Task: estimate the r2SCAN+rVV10 with HSE06 band edges result for a Sc(Zr) center in 1T-zirconium disulfide (space group P3̄m1) (in the growth that favours it most).
Answer: formation energy in the +1 charge state with the Fermi level at the valence band maximum 1.69 eV, formation energy in the 0 charge state with the Fermi level at the valence band maximum 1.37 eV and formation energy in the -1 charge state with the Fermi level at the valence band maximum 1.39 eV

Task: estimate the r2SCAN with HSE06 band edges result for a Laᵢ center in alpha-lanthanum metaborate (in the growth that favours it most).
Answer: formation energy in the +3 charge state with the Fermi level at the valence band maximum -5.28 eV, formation energy in the +2 charge state with the Fermi level at the valence band maximum -1.05 eV, formation energy in the 0 charge state with the Fermi level at the valence band maximum 8.15 eV and formation energy in the -1 charge state with the Fermi level at the valence band maximum 14.10 eV

Q: What does r2SCAN+rVV10 with HSE06 band edges give for a Cl(Se) center in rhombohedral BiSiSe₃ (space group R3̄) (in the growth that favours it most)?
A: The formation energy in the +1 charge state with the Fermi level at the valence band maximum is 0.16 eV and the formation energy in the -1 charge state with the Fermi level at the valence band maximum is 1.64 eV.

Task: estimate the r2SCAN with HSE06 band edges result for a Li(Be) center in chalcopyrite SnBeP₂ (in the growth that favours it most).
Answer: formation energy in the 0 charge state with the Fermi level at the valence band maximum 1.61 eV and formation energy in the -1 charge state with the Fermi level at the valence band maximum 1.66 eV